Co3B in I-4 / DFT-r2SCAN / Co 3d partial density of states at the Fermi level per eV per Co atom 0.84 / B 2p partial density of states at the Fermi level per eV per B atom 0.16
tetragonal AgXeF9 in I4/m, no. 87 / r2SCAN+rVV10 / energy above the convex hull 0.0 meV atom⁻¹ / cohesive energy Ec 1.95 eV/atom / calculated density 4.48 g cm⁻³ / DFT+SOC formation energy -0.938 eV/atom
Tb2Rh3Ge5 in Ibam / DFT-r2SCAN / mean Bader atomic volume of terbium 16.9 Å³ / mean Bader atomic volume of rhodium 19.3 Å³ / mean Bader atomic volume of germanium 17.1 Å³
orthorhombic VCu5Au6 in Immm, no. 71 / DFT-r2SCAN / magnitude of the V spin magnetic moment with spin-orbit coupling 2.31 μ_B
CrAu12Zn3 in P4/mmm / DFT-r2SCAN / local magnetic moment on Cr 3.89 μ_B
β-manganese(II) orthogermanate / r2SCAN+U / 2p orbital population per O atom (occupied states) 5.2 / band center ε_2p − E_VBM of occupied O states -4.66 eV
norbergite (Mg3SiO4F2) / DFT-r2SCAN / electron effective mass m* 0.46 m_e
orthorhombic ordered Zr0.5Ti0.5Ga in Pmmm, no. 47 / DFT-r2SCAN / mean Bader atomic volume of zirconium 16.1 Å³ / mean Bader atomic volume of titanium 12.2 Å³ / mean Bader atomic volume of gallium 20.1 Å³
Ra2VBr6 in P21/c / r2SCAN+U+rVV10 / Ra-site Vzz 7.09 ×10²¹ V/m² / Ra quadrupolar asymmetry parameter ηQ 0.74 / V-site Vzz 1.01 ×10²¹ V/m² / V quadrupolar asymmetry parameter ηQ 0.78 / magnitude of CQ(V) 1.27 MHz / highest NQR transition frequency for V 0.254 MHz
Pd2CuAg2 in C2/c / DFT-r2SCAN / Pd 4d partial density of states at the Fermi level per eV per Pd atom 0.35 / Cu 3d partial density of states at the Fermi level per eV per Cu atom 0.10 / Ag 4d partial density of states at the Fermi level per eV per Ag atom 0.043
TiCuGaSi in P4/nmm / DFT-r2SCAN / reflectance at a wavelength of 450 nm 52 % / reflectance at a wavelength of 550 nm 47 % / reflectance at a wavelength of 633 nm 46 % / reflectance at a wavelength of 650 nm 47 %
tetragonal YIrAl4Si2 in P4/mmm, no. 123 / DFT-r2SCAN / Y-site Vzz 3.30 ×10²¹ V/m² / Y quadrupolar asymmetry parameter ηQ 0.00 / Al-site Vzz -3.48 ×10²¹ V/m² / Al quadrupolar asymmetry parameter ηQ 0.84 / magnitude of CQ(Al) 12.3 MHz / highest NQR transition frequency for Al 3.35 MHz
FeNi5Pt2 in I4/mmm / DFT-r2SCAN / DOS at EF 0.80 per eV per atom
monoclinic CuPaBO5 in C2/c, no. 15 / DFT-r2SCAN / energy above the convex hull 60 meV atom⁻¹ / cohesive energy Ec 6.47 eV/atom / calculated density 7.36 g cm⁻³ / DFT+SOC formation energy -2.648 eV/atom
YNpGe2O8 in I-4m2 / r2SCAN shifted to the HSE06 gap / long-wavelength limit of the optical refractive index n∞ 2.02 / clamped-ion dielectric permittivity ε(∞) 4.09 / n at 589 nm 2.11 / optical anisotropy Δn in the long-wavelength limit 0.053 / Δn at 589 nm 0.047 / optical absorption edge at 1 μm⁻¹ (direct transitions only) 2.65 eV
Pb2MgFeO6 in R3 / r2SCAN+U / 2p orbital population per O atom (occupied states) 5.0 / centre of gravity of the occupied O 2p states with respect to the Fermi energy -3.42 eV